Formula & Symmetry & Method & Result \\
\hline
K2AgEuCl6 & R-3m & HSE06 hybrid DFT & calculated smallest valence-to-conduction band separation at the same k-point 1.12 eV \\
C16H11AgN4O3 & P-1 & r²SCAN+rVV10 & calculated smallest valence-to-conduction band separation at the same k-point 1.38 eV \\
Ag$_{3}$NpF$_{8}$ & I4/mmm & r²SCAN+U & electronic density of states at the Fermi level N(E$_{F}$) 0.64 per eV per atom \\
Ba3SnSb2O9 & P-3m1 & HSE06 hybrid DFT & calculated band gap 0.00 eV \\